Calculated properties

Compound  Symmetry  Theory  Result
MnYBr  P-3m1, No. 164  DFT-HSE06  calculated electronic band gap 0.00 eV
Rh₂FeZr₅  Pbam, No. 55  DFT-r2SCAN  volume 19.2 A^3/atom
CuGdO₃  R-3c, No. 167  DFT-r2SCAN  valence-band separation Ev1 − Ev2 within the VBM spin channel 0.16 eV
AlCuGe₂S₆  C2/c, No. 15  DFT-r2SCAN  calculated electronic band gap 1.60 eV
MoV₁₀  C2/m, No. 12  DFT-r2SCAN  average partial charge on vanadium by Bader partitioning 0.11 e; average partial charge on molybdenum by Bader partitioning -1.13 e
YZn3Al  I4mm  DFT-r2SCAN  wavelength of the dip in R(λ) 690 nm; reflectance at the dip 47 %
C₁₂H₁₈N₈O₆  P-1, No. 2  DFT-HSE06  calculated electronic band gap 3.98 eV
BaPtAgSb2  P4/nmm  r2SCAN+rVV10  Fermi-level DOS including spin-orbit effects 0.28 per eV per atom
NiCrY₂Si₂C  Cm, No. 8  DFT-r2SCAN  net spin moment 0.21 μB per atom
Cu₄MgSb  F-43m, No. 216  DFT-r2SCAN  average Bader volume of Mg 6.0 Å3; average Bader volume of Cu 14.3 Å3; average Bader volume of Sb 24.6 Å3
IrAcNa₂H₈  P-3m1, No. 164  DFT-r2SCAN  energy separation between the two highest valence bands 0.95 eV
C₁₅H₁₆AgN₃O₃S  P-1, No. 2  r2SCAN+rVV10  modulus of rigidity (G) 4.2 GPa; modulus of elasticity 11.6 GPa; negative ratio of transverse to axial strain 0.37; crystal density 1.85 g/cm3; bulk modulus −V(∂P/∂V) 13.2 GPa; elastic anisotropy (universal index) 13